| formula | system | method | remark | reaction energy (each species adsorbed separately) [eV] |
|---|---|---|---|---|
| H loss from adsorbed CH$_{3}$OH to give CH$_{3}$O* and H* on Mo(110) after preadsorption of 2.3 C5H5 per nm² | 1.75 nm² cell | rev-vdW-DF2 | not checked against measurements | -1.53 |
| dissociation of adsorbed cyclo[C(C(C)(CH$_{3}$))CHCC(C)CHCH] into cyclo[C(C(C)(CH$_{2}$))CHCC(C)CHCH]* and H* on Ru(10-11) | - | optB88-vdW//rev-vdW-DF2 | not checked against measurements | 0.16 |